First-principles data

Compound	Symmetry	System	Theory	Remark	Result
transition state for conversion of MoOCl₄ and CH₃OH into MoO(CH₃O)Cl₃ and HCl by homogeneous vapor-phase protonolysis	-	singlet pathway	ωB97X-D3(BJ)	-	Mo-Cl distance (breaking bond) 2.77 Å; Mo-Cl Mayer bond order (breaking bond) 0.50; H-O distance (breaking bond) 1.25 Å; H-O Mayer bond order (breaking bond) 0.35; Mo-O distance (forming bond) 2.00 Å; Mo-O Mayer bond order (forming bond) 0.67
C1 Hf1	Fm3̄m, #225	vacancy-assisted copper migration, at a C lattice site with a paired C vacancy, rich limits bounded by the pure elements or by spontaneously forming vacancies, no competing compounds included	r²SCAN	this method missed its lab check; diffusion in real samples may be far faster	activation energy of diffusion with equilibrium vacancies (Hf-rich) 3.37 eV; activation energy of diffusion with equilibrium vacancies (C-rich) 4.82 eV
NH₂NH* → NH₂* + NH* on W(110)	-	-	optB88-vdW//rev-vdW-DF2	the same calculation in rev-vdW-DF2 missed its lab check	activation barrier from the adsorbed reactant 0.35 eV
non-crystalline Si₃N₄ with areal densities of 4.3 F and 4.3 NH per square nanometre	-	reaction HfCl4 → HfCl3* + Cl* (opening one of the surface's Si-N bonds), slab cell with a surface area of 1.16 nm²	ωB97M-V//r²SCAN+rVV10	not checked against measurements; its edge-sharing tetrahedra may be unusually reactive; one patch of a glass that a learned potential made; the slab has a lower form	reaction energy (from the separated reactants to the adsorbed products) -0.53 eV
polar orthorhombic (Pca21) ZrO₂ with Sr on 3.12% of the cation sites and compensating vacancies on 1.56% of the O sites	-	biaxially strained (+1%) (111) film, single Zr₃₁SrO₆₃ SQS, coherent polarization reversal through the tetragonal structure	PBEsol	not checked against measurements	switching barrier 28.9 meV per formula unit; energy of the reversed state relative to the start, with the dopants left in place 18.2 meV per formula unit; spontaneous polarization (half the charge switched along c) 46.6 μC/cm²
the gas-phase insertion SiHCl3 + SiH2 → SiH2ClSiHCl2	-	-	transition-state theory with Eckart tunneling on PW6B95-D3(BJ)//ωB97X-D3(BJ)	the same calculation in ωB97M-V missed its lab check on rates; overstated, as the saddle lies below the reactants; may be far slower at low pressure	log10 of the rate constant in cm³ molecule⁻¹ s⁻¹ (100 °C, high-pressure limit) -9.8; log10 of the rate constant in cm³ molecule⁻¹ s⁻¹ (200 °C, high-pressure limit) -10.4; log10 of the rate constant in cm³ molecule⁻¹ s⁻¹ (300 °C, high-pressure limit) -10.8; log10 of the rate constant in cm³ molecule⁻¹ s⁻¹ (400 °C, high-pressure limit) -11.2
acetone adsorbed on bare α-Al2O3(0001)	-	intact molecule, surface coverage 0.73 nm^-2	HSE06-D3//r²SCAN+rVV10	-	adsorption energy (negative if bound) -1.77 eV
YNi2Si2	I4/mmm	(101) top surface, current along [010], single crystal with fully diffuse surfaces	r²SCAN + a Boltzmann size-effect model	not checked against measurements; its bulk resistivity comes from a calculation that missed its lab check	square-wire resistivity at 295 K (5 nm wide) 48.3 μΩ cm; square-wire resistivity at 295 K (10 nm wide) 34.5 μΩ cm; square-wire resistivity at 295 K (20 nm wide) 27.5 μΩ cm